At the PBEsol level, GaAl5P6 in C222, #21 shows a transverse speed of sound in a polycrystal of 4.207 km/s and an elastic Debye temperature of 510.1 K. According to MACE-MPA-0 (machine-learned potential), LaZrCo2Sn2 in P-3m1, #164 has an elastic constant C44 of 72.92 GPa, a Poisson's ratio (Hill average) of 0.257, a longitudinal speed of sound in a polycrystal of 5.003 km/s, a transverse speed of sound in a polycrystal of 2.861 km/s and an elastic Debye temperature of 341.0 K.